First-principles data

- Sc5O2(112) surface in C2/c: r²SCAN surface energy 1.19 J m-2
- Rb2Te3 in Pnma, (101) surface: r2SCAN+rVV10 surface energy 0.25 J m-2
- HgSn3SbAs(100) surface in P21/m: r2SCAN+rVV10 surface energy 0.40 J m-2
- VNi2P3(102) surface in Pmc21, no spin: r²SCAN surface energy 1.11 J m-2
- distorted infinite-layer CaFeO2(110) surface: r²SCAN surface energy 0.97 J m-2
- KCu3Te2(201) surface in C2/m: r2SCAN+rVV10 surface energy 0.49 J m-2
- Sb2S3(301) surface in Pnma: r2SCAN+rVV10 surface energy 0.28 J m-2
- Mg3HgS4(310) surface in P-43m: r²SCAN (remark: perhaps lowered by a distortion) surface energy 0.70 J m-2